DFT results

compound; space group; theory; remark; calculated VBM–CBM gap [eV]; experiment
CuHo2KSe4; Cmcm; DFT-r2SCAN; 4f levels left out; 1.11; -
Mo10Na6O33; P-1; r2SCAN0; -; 5.59; -
Sm3SbO7; Cmcm; DFT-HSE06; 4f levels left out; 4.52; -
Ca2ZrN2; P-3m1; r2SCAN+rVV10; -; 0.00; -
CaAg16Cd7Si8S32; Cm; r2SCANh; -; 2.23; -
orthorhombic InS; -; DFT-HSE06; -; 1.80; band gap = 1.9 eV (orthorhombic)
OsHf4Sr23O32; Cmmm; DFT-HSE06; -; 2.82; -
AgCd2InS4; Cm; DFT-HSE06; -; 1.24; -